With DFT (r2SCAN), we obtain for rhombohedral Ba4 Mn3 Nd1 O12 [R-3m] a TMF (4f moments excluded) of 88 K, a Weiss temperature neglecting the 4f magnetic moments of 85 K, a magnon bandwidth W of 30 meV, a magnon stiffness constant D of 50 meV Å² and a magnetic exchange stiffness (Aex) of 0.56 pJ/m.